ωB97M-V/SMD//B3LYP-D4 predicts that the aqueous cleavage of the Si-O bond of Si(OSi(OH)3)(OH)2-OSi(OH)3 (a cluster model of SiO2) by HF (3 further explicit waters, etchant at 1 mol/L, associative path) (remark: this method missed its lab check) has a complexation free energy at 25 °C (reactant complex minus separated reactants) of 8.1 kJ/mol, a G(TS1) − G(separated reactants) for Si–F formation at 25 °C of 49.5 kJ/mol, a ΔG for forming the first intermediate, an adduct, from the separate reactants at 25 °C of 33.5 kJ/mol, a ΔG‡(TS2, H transfer) measured from the separated reactants at 25 °C of 34.4 kJ/mol, a Gibbs energy ΔG of the 2nd intermediate (addition complex) relative to the infinitely separated reactants at 25 °C of 30.9 kJ/mol and a Gibbs energy ΔG of the Si–O bond-breaking transition state TS3 at 25 °C referenced to infinitely separated reactants of 31.2 kJ/mol.
ωB97M-V/SMD//B3LYP-D4 gives Si(OH)$_3$–OSi(OH)$_3$ + H2O (aqueous Si–O cleavage assisted by HF, SiO$_2$ cluster model) (3 further explicit waters, etchant at 1 mol/L, associative path) (remark: this method missed its lab check) a complexation free energy at 25 °C (reactant complex minus separated reactants) of 14.3 kJ/mol, a relative Gibbs free energy of TS1 (Si-O bond forming and 2 H transfers, 25 °C, separated reactants set to zero) of 90.3 kJ/mol, a ΔG$_{IM}$ relative to the sum of the isolated reactants (adduct intermediate, T = 25 °C) of 74.5 kJ/mol, a Gibbs energy change from the separated reactants to transition state 2 (Si–O bond scission accompanied by 2 hydrogen transfers) at 25 °C of 88.6 kJ/mol and a Gibbs free energy of the product complex relative to the separated reactants at 25 °C of 30.4 kJ/mol.
LC-ωPBE-D3(BJ)/SMD//B3LYP-D4 gives the aqueous cleavage of the Al-N bond of Al(OH)2(H2O)-NHAl(OH)2(H2O) (a cluster model of AlN) by NH2OH (by its O) (3 further explicit waters, etchant at 1 mol/L, a path on which the metal first binds the new group) (remark: this method missed its lab check; includes the metal's uptake of water; the metal may hold too few waters; forms with a further bridge, which can be much lower, were left out) a complexation free energy at 25 °C (reactant complex minus separated reactants) of -18.1 kJ/mol, a ΔG‡(TS1) vs. separated reactants (Al–O formation + H transfer, 25 °C) of 24.1 kJ/mol, a Gibbs free energy change from the separated reactants to the bond-intact intermediate bearing a new non-water ligand on the metal center at 25 °C of -7.5 kJ/mol, a Gibbs free energy of TS2 (Al–N bond cleavage) relative to the separated reactants at 25 °C of 43.7 kJ/mol and a Gibbs free energy of the product complex relative to the separated reactants at 25 °C of -49.2 kJ/mol.
ωB97M-V/C-PCM//B3LYP-D4 predicts that the aqueous cleavage of the Si-H bond of Si(SiH3)(SnH3)(OH)-H (a cluster model of SiGeSn) by OH⁻ (3 further explicit waters, etchant at 1 mol/L, associative path) (remark: this method missed its lab check) has a complexation free energy at 25 °C (reactant complex minus separated reactants) of -18.1 kJ/mol, a G(TS1) − G(separated reactants) for Si–O formation at 25 °C of 28.3 kJ/mol, a ΔG for forming the first intermediate, an adduct, from the separate reactants at 25 °C of 0.7 kJ/mol, a Gibbs free energy of TS2 (Si–H bond cleavage) relative to the separated reactants at 25 °C of 26.7 kJ/mol, a ΔG(separated reactants → Int2) at 25 °C, with the bond cleaved and a new substituent on the central atom of 15.0 kJ/mol and a Gibbs free energy of the product complex relative to the separated reactants at 25 °C of -87.8 kJ/mol.
r²SCAN-D4/SMD//B3LYP-D4 predicts that the aqueous reaction Si(OH)$_3$-OB(OH)$_3$⁻ + H$_3$PO$_4$ (Si–O cleavage, cluster model of borosilicate glass) (3 further explicit waters, etchant at 1 mol/L, associative path) (remark: this method missed its lab check) has a complexation free energy at 25 °C (reactant complex minus separated reactants) of -25.9 kJ/mol, a G(TS1) − G(separated reactants) for Si–O formation at 25 °C of 31.1 kJ/mol, a ΔG for forming the first intermediate, an adduct, from the separate reactants at 25 °C of 24.7 kJ/mol, a ΔG‡(TS2, H transfer) measured from the separated reactants at 25 °C of 31.7 kJ/mol, a Gibbs energy ΔG of the 2nd intermediate (addition complex) relative to the infinitely separated reactants at 25 °C of 12.9 kJ/mol and a free energy of the third transition state (Si-O bond breaking with hydrogen transfer) with respect to the isolated reactants at 25 °C of 18.3 kJ/mol.
r²SCAN-D4/SMD//B3LYP-D4 predicts that Si–Ge bond oxidation in Si(GeH$_3$)$_2$F-GeH$_3$ (SiGe cluster model) by aqueous H$_2$O$_2$ (3 further explicit waters, etchant at 1 mol/L, multistep oxidation) (remark: this method missed its lab check) has a complexation free energy at 25 °C (reactant complex minus separated reactants) of 27.9 kJ/mol, a ΔG$_{IM}$ relative to the sum of the isolated reactants (adduct intermediate, T = 25 °C) of 44.6 kJ/mol, a TS2 free energy at 25 °C referenced to infinitely separated reactants (Ge-O bond making, Si-Ge and O-O bond breaking) of 54.6 kJ/mol and a Gibbs free energy of the product complex relative to the separated reactants at 25 °C of -414.6 kJ/mol.
r²SCAN-D4/SMD//B3LYP-D4 gives the aqueous cleavage of the Si-C bond of SiF3-CH3 (a cluster model of a low-k organosilicate) by F⁻ (4 further explicit waters, etchant at 1 mol/L, associative path) (remark: this method missed its lab check) a complexation free energy at 25 °C (reactant complex minus separated reactants) of 31.0 kJ/mol, a ΔG for forming the first intermediate, an adduct, from the separate reactants at 25 °C of -4.8 kJ/mol, a free energy of the second transition state (formation of the Si–O bond) relative to the isolated reactants at 25 °C of 16.5 kJ/mol, a Gibbs energy ΔG of the 2nd intermediate (addition complex) relative to the infinitely separated reactants at 25 °C of 14.7 kJ/mol, a Gibbs energy of the third transition state relative to the separated reactants (Si-C breaks and H transfer, 25 °C) of 103.1 kJ/mol and a Gibbs free energy of the product complex relative to the separated reactants at 25 °C of -110.9 kJ/mol.
ωB97M-V/C-PCM//B3LYP-D4 predicts that the aqueous cleavage of the Al-N bond of [Al(OH)3-NH2]⁻ (a cluster model of AlN in an alkali) by water (3 further explicit waters, in pure water, hydrolysis) (remark: this method missed its lab check; includes the metal's uptake of water; the metal may hold too few waters) has a complexation free energy at 25 °C (reactant complex minus separated reactants) of -48.2 kJ/mol, an activation free energy ΔG‡ for breaking the Al-N bond at 25 °C (referenced to infinitely separated reactants) of -49.8 kJ/mol and a Gibbs free energy of the product complex relative to the separated reactants at 25 °C of -71.6 kJ/mol.
PBE0-D3(BJ)/SMD//B3LYP-D4 gives the aqueous cleavage of the Ge-H bond of GeH(GeH3)2-H (a cluster model of germanium) by F⁻ (no further explicit waters, etchant at 1 mol/L, direct path with no adduct) (remark: this method missed its lab check; with so few waters the separated reactants lie too high, so the etchant seems too reactive) a complexation free energy at 25 °C (reactant complex minus separated reactants) of 16.5 kJ/mol and a Gibbs free energy of the product complex relative to the separated reactants at 25 °C of 120.6 kJ/mol.
PBE0-D3(BJ)/SMD//B3LYP-D4 predicts that the aqueous cleavage of the Si-Si bond of Si(SiH3)2F-SiH3 (a cluster model of silicon) by OH⁻ (3 further explicit waters, etchant at 1 mol/L, associative path) (remark: this method missed its lab check) has a complexation free energy at 25 °C (reactant complex minus separated reactants) of 22.3 kJ/mol, a ΔG for forming the first intermediate, an adduct, from the separate reactants at 25 °C of -2.8 kJ/mol, a ΔG(separated reactants → Int2) at 25 °C, with the bond cleaved and a new substituent on the central atom of 11.9 kJ/mol, a relative Gibbs energy of the third transition state (hydrogen transfer, 25 °C, separated reactants = 0) of 16.6 kJ/mol and a Gibbs free energy of the product complex relative to the separated reactants at 25 °C of -84.5 kJ/mol.
ωB97M-V/SMD//B3LYP-D4 gives hydrolysis of the Si–N bond in the silicon nitride cluster model Si(NH$_2$)F$_2$-NHSiH$_3$ by water in aqueous solution (3 further explicit waters, in pure water, associative path) (remark: this method missed its lab check) a complexation free energy at 25 °C (reactant complex minus separated reactants) of 20.8 kJ/mol, a G(TS1) − G(separated reactants) for Si–O formation at 25 °C of 34.0 kJ/mol, a ΔG for forming the first intermediate, an adduct, from the separate reactants at 25 °C of 21.6 kJ/mol, a ΔG‡(TS2, H transfer) measured from the separated reactants at 25 °C of 39.2 kJ/mol, a Gibbs energy ΔG of the 2nd intermediate (addition complex) relative to the infinitely separated reactants at 25 °C of 35.7 kJ/mol and a ΔG(separated reactants → adduct IM3) at 25 °C of -34.4 kJ/mol.
DLPNO-CCSD(T)/CBS//B3LYP-D4 plus ωB97M-V/SMD solvation predicts that the aqueous oxidation of the Si-H bond of SiF3-H by HO2⁻ (3 further explicit waters, etchant at 1 mol/L, multistep oxidation) (remark: this method missed its lab check) has a complexation free energy at 25 °C (reactant complex minus separated reactants) of 16.9 kJ/mol, a ΔG$_{IM}$ relative to the sum of the isolated reactants (adduct intermediate, T = 25 °C) of -56.6 kJ/mol, a TS2 free energy at 25 °C referenced to infinitely separated reactants (H-O bond making, Si-H and O-O bond breaking) of 0.2 kJ/mol and a Gibbs free energy of the product complex relative to the separated reactants at 25 °C of -525.8 kJ/mol.
r²SCAN-D4/SMD//B3LYP-D4 predicts that the reaction in water of the HF$_2$⁻ anion with the silicon nitride model compound Si(NH$_2$)$_2$(OH)-NH$_2$ to break the Si–N bond (3 further explicit waters, etchant at 1 mol/L, associative path) (remark: this method missed its lab check) has a complexation free energy at 25 °C (reactant complex minus separated reactants) of -1.9 kJ/mol, a G(TS1) − G(separated reactants) for Si–F formation at 25 °C of 27.0 kJ/mol, a ΔG for forming the first intermediate, an adduct, from the separate reactants at 25 °C of -32.1 kJ/mol, a Gibbs energy ΔG of the 2nd intermediate (addition complex) relative to the infinitely separated reactants at 25 °C of -38.7 kJ/mol, a Gibbs free energy of TS2 (Si–N bond cleavage) relative to the separated reactants at 25 °C of -26.1 kJ/mol and a Gibbs free energy of the product complex relative to the separated reactants at 25 °C of -41.4 kJ/mol.
PBE0-D3(BJ)/SMD//B3LYP-D4 gives aqueous Si–Si hydrolysis of the silicon model cluster SiH$_2$(OH)–Si(SiH$_3$)$_3$ (3 further explicit waters, in pure water, direct path with no adduct) (remark: this method missed its lab check) a complexation free energy at 25 °C (reactant complex minus separated reactants) of 7.3 kJ/mol, a G$_{rel}$ of TS1 (Si-O formation, Si-Si scission, H transfer, T = 25 °C, isolated reactants as zero) of 74.3 kJ/mol, a Gibbs free energy change from the separated reactants to the bond-cleaved intermediate bearing a new group on the central atom at 25 °C of 43.1 kJ/mol and a Gibbs free energy of the product complex relative to the separated reactants at 25 °C of -54.1 kJ/mol.
ωB97M-V/SMD//B3LYP-D4 gives the Ga-O bond-breaking step in the aqueous HCl etching of In, Ga, Zn or Sn oxide (e.g. IGZO or ITO, modeled by the Ga(OH)$_2$(H$_2$O)-OZn(OH)(H$_2$O)$_2$ cluster) (3 further explicit waters, etchant at 1 mol/L, its parts already together, a path on which the metal first binds the new group) (remark: this method missed its lab check; includes the metal's uptake of water; the metal may hold too few waters; forms with a further bridge, which can be much lower, were left out) a complexation free energy at 25 °C (reactant complex minus separated reactants) of -62.0 kJ/mol, a G(TS1) − G(separated reactants) for Ga–Cl formation at 25 °C of -39.1 kJ/mol, a Gibbs free energy change from the separated reactants to the bond-intact intermediate bearing a new non-water ligand on the metal center at 25 °C of -51.1 kJ/mol, a Gibbs free energy of TS2 (Ga–O bond cleavage) relative to the separated reactants at 25 °C of -24.3 kJ/mol and a Gibbs free energy of the product complex relative to the separated reactants at 25 °C of -26.6 kJ/mol.
LC-ωPBE-D3(BJ)/SMD//B3LYP-D4 gives the aqueous cleavage of the Si-H bond of Si(OSiH3)3-H (a cluster model of silicon's native oxide) by F⁻ with NH4⁺ (3 further explicit waters, etchant at 1 mol/L, its parts already together, associative path) (remark: this method missed its lab check) a complexation free energy at 25 °C (reactant complex minus separated reactants) of 26.2 kJ/mol, a G(TS1) − G(separated reactants) for Si–F formation at 25 °C of 40.5 kJ/mol, a ΔG$_{IM}$ relative to the sum of the isolated reactants (adduct intermediate, T = 25 °C) of 34.3 kJ/mol, a TS2 free energy referenced to the infinitely separated reactants (Si–H bond rupture and 2-fold H transfer, 25 °C) of 81.7 kJ/mol and a Gibbs free energy of the product complex relative to the separated reactants at 25 °C of -49.7 kJ/mol.